Calculated properties

Within hybrid DFT (HSE06), the Mg_Si–Mg_Si complex in 4H-SiC (4H polytype, charge +1, spin 5/2, on the hexagonal site of Si and the quasi-cubic site of Si, about Cs symmetry, nucleus: C with 3 Si at 1.86 Å and 1 Mg at 2.13 Å, 3.48 Å from the atom with the most spin, mean of 2 alike) is found to have a ¹³C hyperfine tensor eigenvalue with the smallest absolute value of -1.11 MHz, a principal ¹³C hyperfine coupling constant of intermediate magnitude of -1.24 MHz, a ¹³C hyperfine tensor eigenvalue with the largest absolute value of 27.1 MHz and a core-polarization correction to the ¹³C Fermi-contact hyperfine coupling of -11.2 MHz.
The V_C–Ge_C complex in cubic diamond (C) (charge 0, spin 1, about D3d symmetry, nucleus: C with 4 C at 1.53 to 1.56 Å, 1.53 Å from the atom with the most spin, mean of 6 alike) was studied in hybrid DFT (HSE06), where its ¹³C hyperfine tensor eigenvalue with the smallest absolute value equals -3.58 MHz, its principal ¹³C hyperfine coupling constant of intermediate magnitude equals -4.89 MHz, its ¹³C hyperfine tensor eigenvalue with the largest absolute value equals -5.00 MHz and its core-polarization correction to the ¹³C Fermi-contact hyperfine coupling equals 0.31 MHz.
The C_O–C_O complex in α-Al₂O₃ (charge -1, spin 1/2, about C1 symmetry, nucleus: C with 1 C at 1.59 Å and 3 Al at 1.94 to 1.99 Å, part of the defect and with the most spin) was studied in hybrid DFT (HSE06), where its ¹³C hyperfine tensor eigenvalue with the smallest absolute value equals 0.78 MHz, its principal ¹³C hyperfine coupling constant of intermediate magnitude equals 1.38 MHz, its ¹³C hyperfine tensor eigenvalue with the largest absolute value equals 150 MHz and its core-polarization correction to the ¹³C Fermi-contact hyperfine coupling equals -55.4 MHz.
Within hybrid DFT (HSE06), the Mg_Ga–C_O complex in β-Ga₂O₃ in #12 (charge 0, spin 1/2, on the O site with 3 Ga at a mean 1.91 Å and the Ga site with 6 O at a mean 2.00 Å, about C1 symmetry, nucleus: C with 1 O at 1.42 Å and 2 Ga at 1.93 to 2.02 Å, part of the defect and with the most spin) is found to have a ¹³C hyperfine tensor eigenvalue with the smallest absolute value of 26.4 MHz, a principal ¹³C hyperfine coupling constant of intermediate magnitude of 31.5 MHz, a ¹³C hyperfine tensor eigenvalue with the largest absolute value of 228 MHz and a core-polarization correction to the ¹³C Fermi-contact hyperfine coupling of -76.5 MHz.
The Te_Si–C_Si complex in diamond cubic Si in #227 (charge +1, spin 1/2, about C3v symmetry, nucleus: C with 3 Si at 1.92 Å, part of the defect and with the most spin) was studied in hybrid DFT (HSE06) (remark: sensitive to the k-mesh; rough, as it's sensitive to the k-mesh), where its ¹³C hyperfine tensor eigenvalue with the smallest absolute value equals 31.6 MHz, its principal ¹³C hyperfine coupling constant of intermediate magnitude equals 31.6 MHz, its ¹³C hyperfine tensor eigenvalue with the largest absolute value equals 193 MHz and its core-polarization correction to the ¹³C Fermi-contact hyperfine coupling equals -64.8 MHz.
Within hybrid DFT (HSE06), the S_O–C_Si complex in alpha-quartz SiO₂ in #154 (charge -1, spin 1/2, about C1 symmetry, nucleus: C with 3 O at 1.33 to 1.36 Å, part of the defect and with the most spin) (remark: a lower, rearranged state exists) is found to have a ¹³C hyperfine tensor eigenvalue with the smallest absolute value of 387 MHz, a principal ¹³C hyperfine coupling constant of intermediate magnitude of 388 MHz, a ¹³C hyperfine tensor eigenvalue with the largest absolute value of 596 MHz and a core-polarization correction to the ¹³C Fermi-contact hyperfine coupling of -70.4 MHz.